According to PBEsol+DMFT, orthorhombic RhSr2CdO5 in Immm, No. 71 ((001) in-plane biaxial strain of -0.75%) has a largest long-lived d-shell local moment in the paramagnetic state of 0.247 μB, a max. instantaneous d moment of 1.351 μB and a m*/m_band of 1.284. At the PBEsol+DMFT level, rhombohedral BiMnO in R-3m, No. 166 shows a largest long-lived d-shell local moment in the paramagnetic state of 4.713 μB and a max. instantaneous d moment of 4.745 μB. At the PBEsol+DMFT level, orthorhombic Sn3NiCu2 in Cmmm, No. 65 shows a largest long-lived d-shell local moment in the paramagnetic state of 0.048 μB, a max. instantaneous d moment of 0.935 μB and a m*/m_band of 1.073. According to PBEsol+DMFT, cubic IrCr2 in Fd-3m, No. 227 ((001) in-plane biaxial strain of -0.5%) has a largest long-lived d-shell local moment in the paramagnetic state of 0.129 μB, a max. instantaneous d moment of 1.896 μB and a m*/m_band of 1.173.